{"formula": "wurtzite-phase AlN", "case": "(0001) film at +2% biaxial strain, uniform polarization reversal through the layered hexagonal structure", "xc": "DFT (LDA)", "switched charge density along c divided by two (Ps) [μC/cm2]": 126.0}
{"formula": "InGaZnO₄ in the amorphous phase", "case": "O atom (neighbours Ga at 1.85 Å (which has 4 O), Ga at 1.89 Å (4 O), Zn at 1.93 Å (4 O)), defect-free, quenched sample 5, 1 eV broadening, energy scale calibrated to ZnO's measured peak", "xc": "r2SCAN with a full core hole", "remark": "not checked against measurements; a learned potential made the glass", "O K-edge XANES peak cross-section (only peak) [Mb]": 1.29}
{"formula": "α-cristobalite SiO₂(101) with single silanols (one OH per surface Si) at 4.9 per nm²", "case": "reaction O-HfCl3* + MeOH → O-HfCl2(OMe)* + HCl (co-reactant's ligand exchange; following O-H* + HfCl4 → O-HfCl3* + HCl; the grafted Hf is bonded to one O and one OH of the surface), 1.63 nm² cell", "xc": "r2SCAN+rVV10", "TS distance between the H and Cl atoms that become bonded [Å]": 1.59, "TS distance between the Hf and O atoms that become bonded [Å]": 2.04, "TS bond length of the O–H bond that is cleaved [Å]": 1.15, "TS bond length of the Hf–Cl bond that is cleaved [Å]": 3.67, "lower bound on the TS imaginary frequency [cm^-1]": 80}
{"formula": "amorphous Ga2O3", "case": "Ga atom (bonded to 5 O at 1.87 to 2.17 Å), defect-free, quenched sample 4", "xc": "DFT (r2SCAN)", "remark": "such values missed their lab check; a learned potential made the glass", "nuclear quadrupole coupling constant C_Q of ⁷¹Ga [MHz]": -19.6, "quadrupolar asymmetry": 0.61}
{"formula": "O-covered Al(111) at a coverage of 21.8 O atoms/nm², starting from the clean surface", "case": "reaction 1/2 O2(g) → O(surface), 0.83 nm² cell", "xc": "RPBE//r2SCAN+rVV10", "remark": "r2SCAN+rVV10 missed its lab check; a rebuilt layer, which a real surface needn't reach", "average reaction energy from zero to this coverage [eV]": -4.29, "incremental reaction energy, averaged from 14.5 per nm² up to this coverage [eV]": -4.35}
{"formula": "isolated Mg⁰–Ir⁰ atom pair", "case": "lowest electronic state found, head-on collision, by centre-of-mass energy", "xc": "scalar-relativistic r2SCAN", "remark": "not checked against measurements", "minimum interatomic separation R_min in a collision at 300 eV [Å]": 0.778, "minimum interatomic separation R_min in a collision at 1000 eV [Å]": 0.549, "minimum interatomic separation R_min in a collision at 3000 eV [Å]": 0.380}
{"formula": "hexagonal MoSe₂ (2H, P63/mmc) with 12.5% V occupancy of the Mo site (2.0×10²¹ V atoms/cm³)", "case": "bulk layered crystal, periodic array of neutral dopants, at the undoped r2SCAN+rVV10 lattice, no spin-orbit coupling", "xc": "TASK on r2SCAN+rVV10 geometries", "remark": "not checked against measurements", "mean energy of the majority-spin V d level in the conduction band (above the valence band edge) [eV]": 1.38, "bottom of the majority-spin V d level in the conduction band (above the valence band edge) [eV]": 0.860, "top of the majority-spin V d level in the conduction band (above the valence band edge) [eV]": 2.26, "filling of the majority-spin V d level in the conduction band [%]": 0.0, "share on V of the majority-spin V d level in the conduction band [%]": 42}
{"formula": "reaction Ru(cyclo[C(CH2)CHCHCHCH])(MeCp)* → Ru(MeCp)* + cyclo[C(CH2)CHCHCHCH]* on Ru(0001)", "xc": "RPBE//rev-vdW-DF2", "remark": "this method puts whole depositions too far uphill", "reaction energy E_rxn, non-interacting separate adsorbates [eV]": -1.08}
{"formula": "cubic indium phosphide", "sg": "F-43m", "case": "Pt at an interstitial site", "xc": "G0W0@r2SCAN + r2SCAN+rVV10 relaxation energies", "remark": "a lower state may be missing; spin-orbit coupling matters here, and is left out; less sure for a partly filled d or f shell; a charge may not be stable; not converged with the cell's size; not checked against measurements", "E(+2/+1) - E_VBM [eV]": 0.02}
{"formula": "isolated Ag⁰–Sn⁰ atom pair", "case": "lowest electronic state found, relative to the separate atoms", "xc": "scalar-relativistic Hartree-Fock", "remark": "not checked against measurements", "interaction energy at a separation of 0.8 Å [eV]": 663.9, "interaction energy at a separation of 0.9 Å [eV]": 419.1, "interaction energy at a separation of 1 Å [eV]": 271.8, "interaction energy at a separation of 1.1 Å [eV]": 180.0, "interaction energy at a separation of 1.2 Å [eV]": 117.1, "interaction energy at a separation of 1.3 Å [eV]": 75.18}
{"formula": "diamond cubic silicon", "sg": "Fd-3m", "case": "Fe at an interstitial site, neutral, 2 unpaired electrons", "xc": "HSE06 (partly with r2SCAN force constants) + T-matrix and Boltzmann transport", "remark": "the same calculation in r2SCAN missed its lab check; leaves out scattering by the defect's spin or reorientation; from a small supercell, whose images affect the defect strongly", "kL (300 K, defect conc. 1e17 cm⁻³) [W/m-K]": 174, "phononic thermal conductivity at 300 K with 1 × 10¹⁸ defects per cubic centimeter [W/m-K]": 171, "κph (T = 300 K, n_def = 1 × 10¹⁹ cm⁻³) [W/m-K]": 153, "κ_latt(300 K) at a defect concentration of 1×10²⁰ cm⁻³ [W/m-K]": 96.7, "κL at 300 K with 1 × 10²¹ defects/cm³ [W/m-K]": 40.4}
{"formula": "perovskite SrTiO₃:La,Li (1 La_Sr + 1 Li_Sr per 8 f.u.)", "case": "lowest arrangement found, stress-free, space group Amm2, pseudocubic axes a ≤ b ≤ c", "xc": "r2SCAN+rVV10", "remark": "this method missed its lab check; the cell is polar, so this may be a frozen ferroelectric's response; omits the quantum motion that keeps real SrTiO3 non-polar", "ω_soft (E ∥ a) [cm^-1]": 91, "soft TO mode frequency for E ∥ b [cm^-1]": 146, "polar soft-mode frequency ωSM along c [cm^-1]": 146, "a-axis soft-mode contribution normalized to the a-axis ionic dielectric constant": 0.14, "proportion of the ionic dielectric response along b arising from the soft phonon": 0.21, "soft-mode share of the c-axis lattice permittivity": 0.21}
{"formula": "gaseous Ni(iPr-amd)⁻", "case": "singlet, rearranged, anion of: (N,N'-diisopropylacetamidinato)nickel", "xc": "r2SCAN-D4//ωB97X-D3(BJ)", "remark": "lacks the spin-orbit correction", "electronic energy difference (triplet minus singlet) [eV]": 0.00}
{"formula": "TiN(100) (clean surface)", "case": "inhibitor layer of 1-octanethiol (bound by OctSH → C8H17S* + ½ H2), 1.78 nm² cell, 0.6 molecules per nm²", "xc": "r2SCAN+rVV10", "surface coverage θ from the molecules' van der Waals radii": 0.31, "D_max of the openings in the layer [Å]": 8.6, "mean molecular height above the surface, measured to the topmost atom [Å]": 4.4}
{"formula": "zinc-blende GeSi", "sg": "F-43m", "case": "Cr on Ge's site, ordered model, neutral, 2 unpaired electrons, 1e20 defects/cm³, 300 K, relaxation-time approximation", "xc": "HSE06 (partly with r2SCAN force constants) + T-matrix and Boltzmann transport", "remark": "the same calculation in r2SCAN missed its lab check; leaves out scattering by the defect's spin or reorientation; from a small supercell, whose images affect the defect strongly; the real, disordered material conducts heat much less well", "ν at 50% cumulative κL [THz]": 1.6, "phonon mean free path (MFP) at which cumulative κ reaches 50% of the total [nm]": 660}
{"formula": "β-silicon nitride", "case": "Ge at the N position, charge +2, spin 1/2, on the N site with 3 Si at a mean 1.73 Å, about C1 symmetry, nucleus: Ge with 1 N at 2.07 Å and 3 Si at 2.23 to 2.35 Å, part of the defect and with the most spin", "xc": "DD-PBE0 on HSE06 geometries", "remark": "this charge is never the stable one", "CQ(⁷³Ge) [MHz]": 169, "N↑ − N↓ in the atom's Voronoi cell [electrons]": 0.333}
{"formula": "wurtzite AlN with 41.7% In on the cation sublattice", "case": "stress-free, one quasi-random Al28In20N48 cell", "xc": "DFT (r2SCAN)", "remark": "the same calculation in r2SCAN+rVV10 missed its lab check", "optical dielectric constant normal to the c-axis": 5.23, "high-frequency dielectric constant parallel to the c axis": 5.47}
{"formula": "elementary step CH₂OH* → HCHO* + H* at the Al/Rh-terminated (110) surface of RhAl", "xc": "harmonic transition-state theory on r2SCAN+rVV10//rev-vdW-DF2", "remark": "the same calculation in rev-vdW-DF2 missed its lab check on barriers", "log10(k1/s⁻¹), forward step, T = 200 °C": 8.8, "log10(k1/s⁻¹), forward step, T = 300 °C": 9.5, "log10(k1/s⁻¹), forward step, T = 400 °C": 10.0, "log10 of the backward rate constant in site⁻¹ s⁻¹ at 300 °C and unit coverages": 4.9}
{"formula": "substrate-free HfO₂ film with a thickness of 8 cation layers, cut parallel to the (001) plane of the polar Pca21 crystal", "case": "polar axis c, with 2 × (O replaced by 2 F) on each face per 26 Å² cell, faces named by its polarization as cut", "xc": "r2SCAN+rVV10", "remark": "not checked against measurements; the film left that phase as it relaxed, and what it became depends on the search", "average cation Bader charge in cation layer 1 (counted from the positive polar surface) [e]": 2.75, "average cation Bader charge in cation layer 2 (counted from the positive polar surface) [e]": 2.65, "average cation Bader charge in cation layer 3 (counted from the positive polar surface) [e]": 2.65, "average cation Bader charge in cation layer 4 (counted from the positive polar surface) [e]": 2.65, "average cation Bader charge in cation layer 5 (counted from the positive polar surface) [e]": 2.65, "average cation Bader charge in cation layer 6 (counted from the positive polar surface) [e]": 2.65}
{"formula": "gas-phase reaction Hf(nPr)(OMe)3 → HfH(OMe)3 + propene", "xc": "PBE0-D3(BJ)", "remark": "not checked against measurements", "Δ‡H at 298 K (one step) [kJ/mol]": 138.2, "ΔS‡ (298 K, 1 bar), one step [J/(mol K)]": -10}
{"formula": "the gas-phase dissociation SiMe(NMe2)2 → Si(NMe2)2 + CH3", "xc": "CCSD(T)//ωB97X-D3(BJ)", "remark": "not checked against measurements", "D_0 [eV]": 1.69}
{"formula": "gas-phase dissociative ionization e⁻ + Mo(allyl)(CO)2 → Mo(CO)2 + allyl⁺ + 2 e⁻", "xc": "B2GP-PLYP-D3(BJ)//ωB97X-D3(BJ)", "remark": "not checked against measurements; a ground state's spin is unsure", "reaction threshold energy from thermochemistry at 0 K [eV]": 11.10}
{"formula": "oxygen vacancy near the a-HfO₂/a-InGa₃Zn₂O₈ interface", "case": "4.1 Å into the amorphous InGa3Zn2O8 from interface 1, at a site bonded to 1 Ga + 2 In", "xc": "TASK", "remark": "one site in one model; a metastable level in HSE06; the glass itself may hold the carrier; a nearby site is lower; a lower structure may be missing; the same calculation in HSE06 missed its lab check", "Et − Ev (+2/+1), a-InGa₃Zn₂O₈ [eV]": 2.60}
{"formula": "YF₃(010) surface", "case": "reaction YH* + F* + H2(g) → YH2* + HF(g) at a top Y atom (originally bonded to 8 F), 1.66 nm² cell", "xc": "r2SCAN+rVV10", "remark": "not checked against measurements", "reaction energy of ligand uptake [eV]": 2.46}